Computed values

compound	system	functional	remark	result
bare (0001) surface of α-Al2O3	surface Al atom (bonded to 3 O, and to Cl of the adsorbate; 0.3 Å above the adsorbate-free surface's top heavy atom) beside intact adsorbed BCl3, at a coverage of 0.73/nm²	r²SCAN+rVV10	at best metastable, as a reacted form is lower; a bond of the surface opens	bond length Al-O 1.71 Å; bond length Al-Cl (to the adsorbate) 2.43 Å
gaseous isopropoxodimethylaluminium (AlMe2(OiPr))	Al atom (bonded to O and 2 C), one molecule in free space	r²SCAN+rVV10	-	bond length Al-O 1.70 Å; shortest bond length Al-C 1.94 Å; longest bond length Al-C 1.95 Å
β-Si3N4(0001) with 6.0 F and 6.0 NH per nm²	Al atom (in C4H10AlO; bonded to O and C, and to 2 F of the surface) of reacted AlMe2(OiPr) (split into C4H10AlFO (with F from the slab, on F) and CH3 (on Si)), at a coverage of 0.67/nm²	r²SCAN+rVV10	other products may be lower	bond length Al-O 1.72 Å; bond length Al-C 1.94 Å; shortest bond length Al-F (to the surface) 1.68 Å; longest bond length Al-F (to the surface) 1.89 Å; height above the adsorbate-free surface's top heavy atom 1.8 Å
α-cristobalite SiO2(101) slab with single (Q3) silanols at a coverage of 4.9 nm⁻²	Al atom (in C4H10AlO; bonded to O and C, and to 2 O of the surface) of the adsorbed product of the step O-H* + AlMe2(OiPr) → O-AlMe(OiPr)* + CH4, at a coverage of 0.61/nm²	r²SCAN+rVV10	the product may have lower forms	bond length Al-O 1.74 Å; bond length Al-C 1.94 Å; shortest bond length Al-O (to the surface) 1.73 Å; longest bond length Al-O (to the surface) 1.99 Å; height above the adsorbate-free surface's top heavy atom 0.9 Å